Relaxed structures from a DFT study of O on Si's site at the coherent twin boundary on (111) in Si (Fd-3m)

They can include metastable forms and reference structures, such as a clean host or a free molecule. Learned potentials proposed many of the starting structures, and made any amorphous part.

A guest at one site (OSi287), relaxed in r2SCAN:
288
Lattice="11.5496 -6.6682 0 0 13.3363 0 0 0 37.7546" pbc="T T T"
Si 5.777 -3.293 -0.003
Si 0.011 0.039 0.017
Si 3.838 0.039 0.017
Si 9.623 3.375 -0.002
Si 1.925 10.081 0.07
Si 9.625 -3.275 2.339
Si 7.687 0.045 2.346
Si 1.925 3.399 2.287
Si 5.773 3.393 2.339
Si 0.002 6.725 2.342
Si 3.847 6.725 2.342
Si 7.711 6.713 2.346
Si 5.78 -3.291 2.356
Si 0.017 0.054 2.383
Si 3.832 0.054 2.382
Si 9.619 3.377 2.357
Si 1.925 10.132 2.463
Si 7.716 -4.403 3.134
Si 5.765 -1.069 3.14
Si 9.621 -1.056 3.122
Si 0.019 2.292 3.103
Si 3.83 2.292 3.103
Si 7.683 2.266 3.135
Si 1.925 5.606 3.117
Si 5.778 5.612 3.123
Si 9.634 5.599 3.14
Si 0 8.945 3.144
Si 3.85 8.945 3.144
Si 1.925 -0.957 3.352
Si 0.228 2.315 5.425
Si 3.621 2.315 5.425
Si 7.789 -4.426 5.488
Si 5.759 -1.08 5.496
Si 9.615 -1.089 5.472
Si 7.61 2.242 5.489
Si 11.521 2.231 5.492
Si 1.925 5.625 5.474
Si 5.784 5.58 5.473
Si 9.64 5.587 5.496
Si 3.88 8.901 5.492
Si 1.925 -1.047 5.808
Si 9.802 -5.515 6.247
Si 5.597 1.154 6.248
Si 0.016 4.49 6.241
Si 3.834 4.49 6.241
Si 3.883 -2.24 6.313
Si 7.701 -2.203 6.268
Si 9.569 1.122 6.27
Si 11.517 4.427 6.312
Si 7.698 4.466 6.268
Si 1.925 7.821 6.27
Si 5.829 7.793 6.271
O 1.924 0.256 6.88
Si 1.925 0.805 8.475
Si 7.7 -2.263 8.621
Si 5.749 1.083 8.602
Si 9.615 1.051 8.621
Si 0.017 4.393 8.587
Si 3.832 4.393 8.587
Si 7.699 4.405 8.621
Si 5.784 7.72 8.621
Si 1.925 7.753 8.621
Si 9.65 7.751 8.602
Si 11.511 4.372 8.659
Si 3.888 11.041 8.659
Si 1.925 3.145 9.219
Si 9.636 -3.366 9.395
Si 3.877 -0.077 9.435
Si 7.679 -0.04 9.394
Si 5.763 3.302 9.395
Si 9.599 3.26 9.43
Si 0.011 6.614 9.395
Si 3.839 6.614 9.395
Si 7.721 6.628 9.393
Si 11.523 6.591 9.435
Si 5.8 9.929 9.43
Si 1.925 9.966 9.422
Si 1.925 3.236 11.656
Si 9.627 -3.369 11.771
Si 3.85 -0.046 11.8
Si 7.69 -0.038 11.774
Si 5.772 3.299 11.771
Si 9.616 3.283 11.798
Si 0.003 6.622 11.771
Si 3.846 6.622 11.771
Si 7.71 6.63 11.774
Si 1.925 9.963 11.794
Si 5.783 9.952 11.798
Si -0.001 13.29 11.8
Si 0.027 4.385 12.522
Si 3.822 4.385 12.522
Si 7.703 -2.26 12.571
Si 1.924 1.066 12.568
Si 5.773 1.078 12.572
Si 9.623 1.058 12.57
Si 7.696 4.408 12.57
Si 11.543 4.398 12.58
Si 1.925 7.736 12.568
Si 5.776 7.727 12.57
Si 9.626 7.747 12.572
Si 3.855 11.067 12.58
Si 7.703 -2.256 14.925
Si 1.925 1.079 14.925
Si 5.775 1.08 14.927
Si 9.625 1.071 14.925
Si 0.015 4.402 14.892
Si 3.835 4.402 14.892
Si 7.697 4.412 14.925
Si 11.547 4.409 14.932
Si 1.925 7.743 14.924
Si 5.774 7.739 14.925
Si 9.624 7.748 14.927
Si 3.853 11.078 14.932
Si 9.637 -1.154 15.698
Si 5.778 -1.143 15.712
Si 0.001 2.191 15.708
Si 3.848 2.191 15.708
Si 7.702 2.189 15.71
Si 1.925 5.519 15.703
Si 5.762 5.514 15.698
Si 9.621 5.526 15.712
Si -0.001 8.854 15.712
Si 3.85 8.854 15.711
Si 7.697 8.857 15.71
Si 1.925 12.192 15.71
Si 5.777 -1.135 18.07
Si 9.632 -1.14 18.06
Si 0 2.2 18.067
Si 3.849 2.2 18.067
Si 7.701 2.198 18.068
Si 1.925 5.53 18.063
Si 5.768 5.528 18.06
Si 9.623 5.534 18.069
Si 0 8.865 18.069
Si 3.85 8.865 18.069
Si 7.699 8.867 18.068
Si 1.925 12.202 18.068
Si 9.625 -3.358 18.855
Si 3.85 -0.022 18.854
Si 7.705 -0.025 18.85
Si 1.925 3.311 18.856
Si 5.775 3.31 18.855
Si 9.625 3.311 18.856
Si 0.001 6.643 18.854
Si 3.848 6.643 18.854
Si 7.694 6.643 18.85
Si 1.925 9.979 18.854
Si 5.774 9.98 18.856
Si -0.001 13.315 18.854
Si 9.625 -3.348 21.214
Si 3.85 -0.013 21.213
Si 7.703 -0.014 21.21
Si 1.925 3.321 21.215
Si 5.775 3.32 21.214
Si 9.625 3.321 21.214
Si 0.001 6.654 21.213
Si 3.849 6.654 21.213
Si 7.697 6.654 21.21
Si 1.925 9.989 21.213
Si 5.775 9.989 21.214
Si 0 13.324 21.213
Si 7.7 -2.235 22.001
Si 1.925 1.099 22.001
Si 5.776 1.098 21.999
Si 9.626 1.099 22
Si 0 4.433 22.002
Si 3.85 4.433 22.002
Si 7.699 4.433 22.001
Si 1.925 7.767 22
Si 5.774 7.767 22
Si 9.623 7.766 21.999
Si 0 11.102 22
Si 3.849 11.102 22
Si 7.7 -2.225 24.36
Si 1.925 1.109 24.36
Si 5.775 1.109 24.359
Si 9.625 1.109 24.359
Si 0 4.443 24.36
Si 3.85 4.443 24.36
Si 7.7 4.443 24.36
Si 1.925 7.777 24.36
Si 5.775 7.777 24.359
Si 9.624 7.777 24.359
Si 0 11.111 24.359
Si 3.85 11.111 24.359
Si 7.699 -4.446 25.146
Si 1.925 -1.112 25.146
Si 5.775 -1.113 25.146
Si 9.625 -1.112 25.147
Si 0 2.221 25.146
Si 3.85 2.221 25.146
Si 7.7 2.222 25.146
Si 1.925 5.556 25.147
Si 5.775 5.556 25.147
Si 9.625 5.555 25.146
Si 0 8.89 25.146
Si 3.85 8.89 25.146
Si 7.7 -4.436 27.503
Si 1.925 -1.103 27.503
Si 5.774 -1.103 27.503
Si 9.625 -1.102 27.504
Si 0.001 2.232 27.504
Si 3.85 2.232 27.504
Si 7.7 2.232 27.503
Si 1.925 5.567 27.503
Si 5.775 5.566 27.504
Si 9.626 5.565 27.503
Si 0 8.9 27.503
Si 3.851 8.9 27.503
Si 5.775 -3.324 28.295
Si 9.625 -3.324 28.293
Si 0 0.01 28.293
Si 3.849 0.01 28.293
Si 7.698 0.01 28.293
Si 1.925 3.346 28.296
Si 5.775 3.344 28.293
Si 9.625 3.344 28.295
Si 0 6.679 28.293
Si 3.85 6.679 28.293
Si 7.701 6.678 28.293
Si 1.925 10.012 28.293
Si 5.775 -3.313 30.674
Si 9.625 -3.312 30.67
Si 0.001 0.021 30.671
Si 3.849 0.021 30.671
Si 7.696 0.022 30.67
Si 1.925 3.36 30.675
Si 5.774 3.356 30.67
Si 9.624 3.355 30.674
Si -0.001 6.692 30.671
Si 3.851 6.692 30.671
Si 7.703 6.69 30.67
Si 1.925 10.023 30.671
Si 7.702 -4.423 31.462
Si 1.925 -1.09 31.462
Si 5.772 -1.089 31.463
Si 9.623 -1.087 31.456
Si 0.001 2.246 31.46
Si 3.85 2.246 31.46
Si 7.698 2.245 31.462
Si 1.925 5.588 31.466
Si 5.778 5.581 31.456
Si 9.627 5.579 31.464
Si 0.001 8.915 31.464
Si 3.85 8.915 31.464
Si 7.704 -4.415 33.82
Si 1.925 -1.082 33.819
Si 5.77 -1.08 33.822
Si 9.62 -1.077 33.811
Si 0.001 2.255 33.816
Si 3.848 2.255 33.816
Si 7.695 2.253 33.82
Si 1.925 5.603 33.826
Si 5.779 5.592 33.811
Si 9.629 5.588 33.822
Si 0 8.926 33.822
Si 3.85 8.926 33.823
Si 9.63 -5.526 34.609
Si 3.847 -2.19 34.616
Si 7.699 -2.19 34.6
Si 11.546 -2.184 34.59
Si 1.925 1.141 34.601
Si 5.769 1.143 34.609
Si 9.623 1.146 34.602
Si 3.853 4.484 34.591
Si 7.701 4.478 34.601
Si 1.925 7.83 34.627
Si 5.777 7.814 34.602
Si 0.003 11.146 34.616
Si 11.545 -2.172 36.942
Si 3.854 4.496 36.943
Si 9.635 -5.519 36.97
Si 3.846 -2.179 36.979
Si 7.698 -2.182 36.958
Si 1.925 1.15 36.959
Si 5.764 1.149 36.97
Si 9.621 1.154 36.96
Si 7.701 4.486 36.958
Si 5.778 7.822 36.96
Si 1.925 7.853 36.997
Si 0.004 11.157 36.979
Si 9.628 -3.29 37.738
Si 7.695 0.041 37.744
Si 1.925 3.387 37.702
Si 5.771 3.378 37.738
Si -0.001 6.716 37.742
Si 3.85 6.716 37.743
Si 7.704 6.709 37.744

A guest at one site (OSi287), relaxed in r2SCAN:
288
Lattice="11.5496 -6.6682 0 0 13.3363 0 0 0 37.7546" pbc="T T T"
Si 0.036 -0.005 0.02
Si 1.947 3.305 0.02
Si 7.732 6.646 0.004
Si 0.035 6.651 0.004
Si 9.691 -3.372 0.07
Si 5.824 -3.363 2.35
Si 3.909 -0.034 2.278
Si 7.748 -0.029 2.35
Si 5.831 3.31 2.337
Si 1.974 9.964 2.337
Si 0.05 -0.005 2.388
Si 1.954 3.292 2.388
Si 9.671 3.324 2.351
Si 3.881 6.632 2.351
Si 7.734 6.642 2.365
Si 0.039 6.651 2.365
Si 9.728 -3.394 2.464
Si 1.991 -1.139 3.072
Si 5.819 -1.137 3.122
Si 3.907 2.179 3.072
Si 7.752 2.2 3.127
Si 1.956 5.525 3.149
Si 5.803 5.521 3.141
Si 9.667 5.545 3.149
Si 0.045 8.884 3.141
Si 3.895 8.857 3.127
Si 9.673 -1.138 3.154
Si 7.747 8.862 3.154
Si 0.121 2.153 3.363
Si 2.195 -0.933 5.394
Si 3.83 1.899 5.394
Si 5.844 -1.152 5.482
Si 9.661 -1.097 5.505
Si 7.745 2.223 5.478
Si 5.729 5.434 5.496
Si 1.936 5.516 5.505
Si 9.665 5.567 5.505
Si 3.872 8.851 5.478
Si 7.704 8.851 5.505
Si 0.083 8.991 5.496
O 2.708 0.659 5.646
Si 0.105 2.162 5.83
Si 3.919 -2.262 6.254
Si 7.744 -2.249 6.277
Si 5.844 1.071 6.254
Si 9.687 1.16 6.273
Si 3.768 4.222 6.253
Si 7.723 4.438 6.272
Si 0.007 4.451 6.33
Si 5.763 7.7 6.274
Si 1.943 7.763 6.272
Si 9.624 7.77 6.33
Si 0.152 11.295 6.253
Si 1.653 1.268 8.399
Si 3.805 -2.172 8.597
Si 7.669 -2.205 8.627
Si 5.707 1.124 8.597
Si 9.571 1.16 8.624
Si 3.796 4.429 8.605
Si 7.657 4.469 8.623
Si 11.536 4.5 8.605
Si 1.882 7.804 8.623
Si 5.706 7.801 8.624
Si 11.495 -2.144 8.67
Si 9.528 7.787 8.67
Si 3.664 0.107 9.228
Si 11.476 -6.623 9.414
Si 5.726 -3.294 9.401
Si 9.584 -3.311 9.429
Si 7.64 0.023 9.401
Si 11.49 0.067 9.435
Si 5.733 3.344 9.396
Si 1.85 3.375 9.413
Si 9.599 3.384 9.394
Si 3.793 6.665 9.394
Si 7.611 6.686 9.435
Si 1.895 10.033 9.396
Si 3.761 0.051 11.666
Si 11.509 -6.634 11.79
Si 5.731 -3.307 11.776
Si 9.581 -3.31 11.801
Si 7.654 0.024 11.776
Si 11.505 0.035 11.802
Si 1.874 3.351 11.789
Si 5.737 3.353 11.772
Si 9.592 3.366 11.774
Si 3.806 6.68 11.774
Si 7.647 6.689 11.802
Si 1.89 10.025 11.772
Si 3.805 -2.169 12.525
Si 5.705 1.122 12.525
Si 7.654 -2.197 12.573
Si 11.507 -2.194 12.578
Si 1.881 1.136 12.573
Si 9.576 1.143 12.573
Si 3.809 4.46 12.565
Si 7.66 4.463 12.572
Si 11.517 4.472 12.565
Si 1.89 7.804 12.572
Si 5.722 7.805 12.573
Si 9.578 7.801 12.578
Si 3.814 -2.186 14.896
Si 7.662 -2.201 14.928
Si 11.515 -2.201 14.932
Si 1.891 1.13 14.929
Si 5.724 1.124 14.895
Si 9.584 1.135 14.927
Si 3.815 4.462 14.923
Si 7.664 4.461 14.926
Si 11.517 4.467 14.923
Si 1.893 7.802 14.926
Si 5.734 7.802 14.927
Si 9.588 7.798 14.932
Si 11.515 -4.426 15.712
Si 1.893 -1.092 15.71
Si 5.736 -1.09 15.705
Si 9.589 -1.09 15.712
Si 3.816 2.24 15.71
Si 7.652 2.236 15.7
Si 11.515 2.243 15.709
Si 1.894 5.577 15.712
Si 5.74 5.576 15.709
Si 9.591 5.572 15.712
Si 3.814 8.925 15.7
Si 7.663 8.911 15.712
Si 7.673 -4.43 18.07
Si 11.524 -4.431 18.07
Si 1.9 -1.097 18.069
Si 5.747 -1.095 18.066
Si 9.598 -1.096 18.07
Si 3.825 2.237 18.069
Si 7.666 2.234 18.062
Si 11.523 2.238 18.068
Si 1.901 5.572 18.07
Si 5.748 5.572 18.068
Si 9.599 5.57 18.07
Si 3.823 8.914 18.062
Si 11.525 -6.655 18.856
Si 5.749 -3.318 18.856
Si 9.599 -3.32 18.856
Si 3.825 0.014 18.858
Si 7.672 0.013 18.856
Si 11.525 0.014 18.856
Si 1.901 3.348 18.856
Si 5.749 3.349 18.857
Si 9.596 3.344 18.851
Si 3.826 6.687 18.852
Si 7.675 6.682 18.856
Si 1.899 10.017 18.857
Si 11.534 -6.66 21.215
Si 5.758 -3.324 21.215
Si 9.608 -3.325 21.215
Si 3.834 0.009 21.217
Si 7.683 0.009 21.215
Si 11.534 0.009 21.215
Si 1.91 3.343 21.215
Si 5.759 3.343 21.216
Si 9.607 3.341 21.212
Si 3.834 6.68 21.212
Si 7.684 6.677 21.215
Si 1.908 10.011 21.216
Si 9.61 -5.549 22.002
Si 3.834 -2.214 22.003
Si 7.684 -2.214 22.003
Si 11.535 -2.214 22.002
Si 1.91 1.12 22.003
Si 5.76 1.12 22.003
Si 9.609 1.119 22.002
Si 3.835 4.456 22.001
Si 7.685 4.453 22.002
Si 11.533 4.453 22.001
Si 1.91 7.788 22.002
Si 5.76 7.789 22.002
Si 9.619 -5.553 24.361
Si 3.844 -2.219 24.362
Si 7.694 -2.219 24.362
Si 11.544 -2.219 24.361
Si 1.919 1.115 24.362
Si 5.769 1.115 24.362
Si 9.619 1.114 24.361
Si 3.844 4.449 24.361
Si 7.694 4.449 24.361
Si 11.543 4.448 24.361
Si 1.919 7.783 24.361
Si 5.769 7.783 24.361
Si 7.695 -4.443 25.148
Si 11.545 -4.443 25.148
Si 1.92 -1.109 25.148
Si 5.77 -1.109 25.149
Si 9.62 -1.109 25.148
Si 3.845 2.225 25.148
Si 7.695 2.225 25.149
Si 11.545 2.225 25.148
Si 1.92 5.559 25.148
Si 5.77 5.56 25.148
Si 9.62 5.56 25.148
Si 3.845 8.893 25.149
Si 7.704 -4.448 27.505
Si 1.93 -1.113 27.506
Si 5.78 -1.114 27.506
Si 9.63 -1.114 27.505
Si 0.004 2.221 27.505
Si 3.854 2.22 27.506
Si 7.705 2.221 27.506
Si 1.928 5.554 27.505
Si 5.78 5.554 27.505
Si 9.629 5.556 27.505
Si 0.005 8.888 27.505
Si 3.855 8.888 27.506
Si 5.781 -3.338 28.296
Si 9.63 -3.337 28.296
Si 0.006 -0.003 28.295
Si 3.857 -0.004 28.298
Si 7.706 -0.004 28.296
Si 1.93 3.33 28.295
Si 5.78 3.331 28.295
Si 9.631 3.332 28.295
Si 0.005 6.665 28.298
Si 3.855 6.663 28.295
Si 7.705 6.665 28.298
Si 1.93 9.999 28.295
Si 5.793 -3.345 30.673
Si 9.64 -3.343 30.673
Si 0.017 -0.008 30.673
Si 3.87 -0.012 30.678
Si 7.718 -0.01 30.673
Si 1.94 3.324 30.673
Si 5.791 3.324 30.673
Si 9.643 3.328 30.672
Si 0.016 6.66 30.677
Si 3.864 6.655 30.672
Si 7.715 6.659 30.677
Si 1.942 9.993 30.673
Si 7.718 -4.455 31.467
Si 1.943 -1.121 31.463
Si 5.799 -1.125 31.468
Si 9.643 -1.122 31.467
Si 0.016 2.214 31.465
Si 3.867 2.212 31.463
Si 7.721 2.214 31.458
Si 1.941 5.544 31.466
Si 5.79 5.545 31.466
Si 9.643 5.55 31.466
Si 0.018 8.884 31.466
Si 3.868 8.877 31.458
Si 7.727 -4.462 33.825
Si 1.952 -1.126 33.819
Si 5.813 -1.134 33.828
Si 9.652 -1.127 33.826
Si 0.023 2.209 33.822
Si 3.876 2.206 33.819
Si 7.731 2.211 33.813
Si 1.947 5.538 33.824
Si 5.797 5.538 33.824
Si 9.652 5.547 33.824
Si 0.026 8.881 33.824
Si 3.876 8.869 33.813
Si 9.652 -5.569 34.618
Si 7.741 -2.247 34.63
Si 1.949 1.097 34.604
Si 5.81 1.096 34.591
Si 9.654 1.097 34.606
Si 0.024 4.428 34.618
Si 3.871 4.425 34.614
Si 7.728 4.432 34.603
Si 1.951 7.762 34.603
Si 5.801 7.761 34.606
Si 0.028 11.105 34.614
Si 3.881 11.091 34.591
Si 5.823 1.091 36.943
Si 3.892 11.082 36.943
Si 9.66 -5.574 36.982
Si 7.76 -2.258 37
Si 1.957 1.092 36.962
Si 9.663 1.095 36.965
Si 0.032 4.423 36.982
Si 3.874 4.417 36.976
Si 7.736 4.428 36.96
Si 1.957 7.756 36.96
Si 5.808 7.754 36.965
Si 0.037 11.106 36.976
Si 3.898 -0.028 37.696
Si 7.742 -0.023 37.749
Si 5.813 3.31 37.737
Si 9.662 3.319 37.75
Si 3.881 6.643 37.749
Si 1.964 9.981 37.737
Si 5.816 9.977 37.749

A guest at one site (OSi287), relaxed in r2SCAN:
288
Lattice="11.5496 -6.6682 0 0 13.3363 0 0 0 37.7546" pbc="T T T"
Si 0.009 0.006 2.346
Si 3.849 0.041 2.318
Si 7.69 0.006 2.346
Si 1.961 3.313 2.319
Si 5.738 3.313 2.318
Si 3.849 6.657 2.347
Si 5.772 -3.325 2.354
Si 9.633 -3.337 2.355
Si 9.615 3.332 2.355
Si 0.006 6.662 2.355
Si 7.693 6.662 2.355
Si 1.926 10.011 2.354
Si 7.699 -4.445 3.129
Si 1.949 -1.091 3.12
Si 5.75 -1.091 3.12
Si 9.618 -1.108 3.124
Si 0.03 2.234 3.121
Si 7.669 2.234 3.12
Si 1.93 5.525 3.121
Si 5.769 5.525 3.12
Si 9.631 5.561 3.124
Si -0.001 8.891 3.129
Si 3.849 8.884 3.124
Si 3.85 2.222 3.159
Si 7.698 -4.444 5.483
Si 9.604 -1.1 5.48
Si 2.01 -1.001 5.479
Si 5.687 -1.001 5.479
Si 0.137 2.243 5.479
Si 7.561 2.244 5.479
Si 1.975 5.428 5.479
Si 5.722 5.428 5.479
Si 9.643 5.569 5.479
Si -0.001 8.891 5.483
Si 3.849 8.869 5.479
O 3.848 2.224 6.226
Si 9.697 -5.534 6.257
Si 7.642 -2.169 6.257
Si 11.537 -2.215 6.267
Si 9.549 1.134 6.257
Si 2.189 1.266 6.293
Si 5.508 1.266 6.294
Si 3.849 4.139 6.294
Si 7.71 4.453 6.267
Si 1.942 7.705 6.257
Si 5.755 7.705 6.257
Si 3.849 11.102 6.267
Si 0.055 11.167 6.257
Si 9.634 -5.549 8.61
Si 3.848 -2.219 8.623
Si 7.687 -2.215 8.61
Si 1.954 1.13 8.634
Si 5.743 1.13 8.634
Si 9.612 1.119 8.61
Si 0.001 4.445 8.623
Si 3.848 4.411 8.634
Si 7.696 4.445 8.623
Si 1.923 7.768 8.61
Si 5.773 7.768 8.61
Si 0.01 11.121 8.61
Si 9.619 -3.327 9.401
Si 0.012 0.009 9.39
Si 3.848 -0.003 9.445
Si 7.685 0.009 9.39
Si 11.54 0.002 9.401
Si 1.92 3.337 9.445
Si 5.777 3.337 9.445
Si 9.628 3.342 9.401
Si 3.848 6.654 9.39
Si 7.706 6.67 9.401
Si 1.927 9.996 9.401
Si 5.77 9.996 9.401
Si 9.62 -3.33 11.78
Si 0.007 0.006 11.773
Si 3.848 -0.003 11.812
Si 7.69 0.006 11.774
Si 11.544 0.002 11.779
Si 1.92 3.337 11.812
Si 5.777 3.337 11.813
Si 9.627 3.338 11.78
Si 3.849 6.66 11.774
Si 7.703 6.671 11.78
Si 1.924 9.999 11.78
Si 5.773 9.999 11.779
Si 9.628 -5.554 12.567
Si 7.694 -2.219 12.567
Si 11.54 -2.218 12.579
Si 1.922 1.111 12.588
Si 5.775 1.111 12.588
Si 9.619 1.114 12.567
Si 3.848 4.448 12.588
Si 7.706 4.451 12.579
Si 1.924 7.776 12.567
Si 5.772 7.776 12.567
Si 0.002 11.117 12.567
Si 3.848 11.106 12.579
Si 9.626 -5.556 14.925
Si 7.697 -2.221 14.925
Si 11.545 -2.22 14.934
Si 1.922 1.111 14.94
Si 5.776 1.111 14.94
Si 9.622 1.112 14.925
Si 3.849 4.448 14.94
Si 7.703 4.448 14.934
Si 1.925 7.778 14.925
Si 5.773 7.778 14.925
Si 0.001 11.116 14.925
Si 3.849 11.109 14.934
Si 7.699 -4.445 15.709
Si 11.546 -4.444 15.718
Si 5.773 -1.114 15.718
Si 9.62 -1.109 15.716
Si 3.849 2.223 15.72
Si 7.701 2.225 15.718
Si 1.921 5.558 15.718
Si 5.776 5.558 15.718
Si 9.627 5.559 15.716
Si -0.001 8.891 15.709
Si 3.849 8.887 15.716
Si 1.924 12.223 15.718
Si 7.699 -4.446 18.069
Si 11.548 -4.445 18.075
Si 5.774 -1.113 18.075
Si 9.622 -1.11 18.074
Si 3.85 2.223 18.076
Si 7.701 2.223 18.075
Si 1.923 5.557 18.075
Si 5.776 5.557 18.075
Si 9.626 5.558 18.074
Si 0 8.891 18.069
Si 3.85 8.889 18.074
Si 1.925 12.223 18.075
Si 9.623 -3.334 18.859
Si 0 0 18.861
Si 3.849 -0.001 18.86
Si 7.698 0 18.861
Si 11.548 0.001 18.859
Si 1.924 3.334 18.86
Si 5.775 3.334 18.86
Si 9.626 3.334 18.859
Si 3.849 6.667 18.861
Si 7.701 6.669 18.859
Si 1.924 10 18.859
Si 5.775 10 18.859
Si 9.624 -3.335 21.217
Si 0.001 -0.001 21.218
Si 3.85 -0.001 21.218
Si 7.7 -0.001 21.218
Si 1.925 3.333 21.218
Si 5.775 3.333 21.218
Si 9.626 3.334 21.217
Si 0 6.668 21.217
Si 3.85 6.667 21.218
Si 7.701 6.668 21.217
Si 1.925 10 21.217
Si 5.775 10 21.217
Si 9.625 -5.557 22.004
Si 7.699 -2.224 22.003
Si 1.925 1.111 22.004
Si 5.775 1.111 22.004
Si 9.625 1.111 22.004
Si -0.001 4.445 22.002
Si 3.85 4.444 22.004
Si 7.701 4.445 22.002
Si 1.925 7.778 22.004
Si 5.775 7.778 22.003
Si 0.001 11.113 22.003
Si 3.85 11.112 22.002
Si 9.626 -5.558 24.361
Si 3.851 -2.225 24.36
Si 7.7 -2.224 24.361
Si 1.926 1.11 24.362
Si 5.775 1.11 24.362
Si 9.625 1.11 24.361
Si 0 4.444 24.36
Si 3.851 4.444 24.362
Si 7.701 4.444 24.36
Si 1.926 7.778 24.361
Si 5.776 7.778 24.361
Si 0.001 11.112 24.361
Si 7.7 -4.447 25.146
Si 1.926 -1.113 25.146
Si 5.775 -1.113 25.146
Si 9.625 -1.113 25.146
Si 0.001 2.222 25.146
Si 3.851 2.221 25.148
Si 7.7 2.222 25.146
Si 1.925 5.555 25.146
Si 5.776 5.555 25.146
Si 9.626 5.555 25.146
Si 0.001 8.889 25.146
Si 3.851 8.889 25.146
Si 7.701 -4.447 27.501
Si 1.927 -1.113 27.502
Si 5.776 -1.113 27.502
Si 9.626 -1.113 27.502
Si 0.001 2.222 27.502
Si 3.851 2.221 27.503
Si 7.701 2.222 27.502
Si 1.926 5.555 27.502
Si 5.777 5.555 27.502
Si 9.626 5.556 27.502
Si 0.001 8.889 27.501
Si 3.851 8.889 27.502
Si 9.625 -3.335 28.291
Si 0.002 -0.001 28.29
Si 3.851 -0.002 28.292
Si 7.7 -0.001 28.29
Si 1.926 3.333 28.292
Si 5.776 3.333 28.292
Si 9.626 3.333 28.291
Si 0.001 6.667 28.291
Si 3.851 6.666 28.29
Si 7.701 6.667 28.291
Si 1.926 10 28.291
Si 5.776 10 28.291
Si 9.625 -3.335 30.667
Si 0.002 -0.001 30.666
Si 3.851 -0.003 30.668
Si 7.7 -0.001 30.666
Si 1.925 3.333 30.668
Si 5.777 3.333 30.668
Si 9.627 3.333 30.667
Si 0 6.667 30.667
Si 3.851 6.665 30.666
Si 7.702 6.667 30.667
Si 1.926 9.999 30.667
Si 5.776 9.999 30.667
Si 7.701 -4.447 31.458
Si 5.777 -1.115 31.456
Si 9.624 -1.112 31.456
Si 0 2.222 31.456
Si 3.851 2.221 31.455
Si 7.703 2.222 31.456
Si 1.925 5.557 31.456
Si 5.777 5.557 31.456
Si 9.628 5.556 31.456
Si 0.001 8.889 31.458
Si 3.851 8.887 31.456
Si 1.926 12.222 31.456
Si 7.7 -4.447 33.815
Si 11.548 -4.446 33.811
Si 5.776 -1.115 33.811
Si 9.623 -1.111 33.811
Si 3.851 2.221 33.81
Si 7.703 2.222 33.811
Si 1.924 5.557 33.811
Si 5.777 5.557 33.811
Si 9.628 5.557 33.811
Si 0.001 8.89 33.815
Si 3.851 8.887 33.811
Si 1.925 12.221 33.811
Si 9.625 -5.558 34.602
Si 7.701 -2.224 34.602
Si 11.547 -2.222 34.594
Si 1.924 1.109 34.59
Si 5.778 1.109 34.59
Si 9.626 1.11 34.602
Si 3.851 4.447 34.59
Si 7.704 4.446 34.594
Si 1.926 7.779 34.602
Si 5.776 7.779 34.602
Si 0 11.112 34.602
Si 3.851 11.109 34.594
Si 1.925 1.111 36.944
Si 5.775 1.11 36.944
Si 3.85 4.445 36.944
Si 7.702 -2.224 36.962
Si 9.626 1.109 36.962
Si -0.001 4.445 36.951
Si 7.701 4.446 36.951
Si 11.548 4.444 36.962
Si 1.925 7.781 36.962
Si 5.774 7.781 36.962
Si 9.623 7.777 36.962
Si 3.85 11.111 36.951
Si 5.774 -3.331 37.747
Si 9.629 -3.336 37.747
Si 0.003 0.001 37.742
Si 3.85 0.001 37.722
Si 7.697 0.001 37.742
Si 1.927 3.333 37.723
Si 5.774 3.333 37.722
Si 9.621 3.333 37.747
Si 0.003 6.665 37.747
Si 3.85 6.664 37.742
Si 7.697 6.665 37.747
Si 1.926 10.005 37.747
